Computed values

Formula	Symmetry	Theory	Energy of mixing from Ca2PdAuP2 and Ca2PtAuP2 in the P-6m2 structure [meV/atom]
Ca4PdPtAu2P4	Imm2, no. 44	r2SCAN-L	-1.545